Simulation summary

Within r2SCAN with HSE06 band edges, Si on P's site in InAl3P4 (space group P-43m) (an ordered alloy) (remark: such peaks were too low in GaN; this method missed its lab check on levels) is found to have a PL peak position for radiative electron capture by the 0 charge state of 1.38 eV.
Substitutional Br on the Te site in alpha-molybdenum ditelluride was studied in r2SCAN+rVV10 with HSE06 band edges (remark: such peaks were too low in GaN; this method missed its lab check on levels), where its emission peak energy for radiative hole capture in charge state 0 equals 0.89 eV.
Within r2SCAN with HSE06 band edges + a polaron self-interaction correction, substitutional Gd on the Al site in magnesium aluminate spinel (remark: such peaks were too low in GaN) is found to have a PL peak position for radiative electron capture by the +1 charge state of 5.40 eV.
Substitutional Pt on the Al site in ordered AlSb0.75As0.25 (space group P-43m) (ordered alloy) was studied in r2SCAN+rVV10 with HSE06 band edges (remark: such peaks were too low in GaN), where its emission peak energy for radiative hole capture in charge state -1 equals 0.70 eV.
Within r2SCAN with HSE06 band edges, Pd in an interstitial position in rutile germanium dioxide (remark: a lower state may be missing; an unsure finite-size correction; such peaks were too low in GaN) is found to have a PL peak position for radiative electron capture by the +3 charge state of 0.85 eV.
Within r2SCAN+rVV10 with HSE06 band edges, substitutional vanadium on the As site in arsenic triselenide (space group C2/m) (Wyckoff position 4i, 6-fold coordinated by Se, average bond length 2.68 Å) (remark: a charge may not be stable; such peaks were too low in GaN; this method missed its lab check on levels) is found to have an emission peak energy for radiative hole capture in charge state -1 of 0.65 eV.
Within r2SCAN with HSE06 band edges, substitutional Bi on the Hf site in ordered Hf0.5Zr0.5O2 (space group P21) (ordered alloy) (remark: such peaks were too low in GaN; this method missed its lab check on levels) is found to have a PL peak position for radiative electron capture by the +1 charge state of 2.76 eV.
Within r2SCAN with HSE06 band edges, W in an interstitial position in ordered ZnSe0.25S0.75 (space group P-43m) (ordered alloy) (remark: a lower state may be missing; such peaks were too low in GaN) is found to have an emission peak energy for radiative hole capture in charge state +1 of 1.39 eV.